Calculated properties

crystal & space group & case & functional & remark & C_Q(⁷⁵As) [MHz] \\
\hline
zinc-blende GaAs & F-43m & O on As's site next to Sn on Ga's site, charge +1, spin 1/2, about C3v symmetry, nucleus: As with 4 Ga at 2.44 to 2.46 Å, 4.81 Å from the atom with the most spin, mean of 3 alike & PBEsol on HSE06 geometries & this charge is never the stable one; rough, as it's sensitive to the k-mesh & -5.74 \\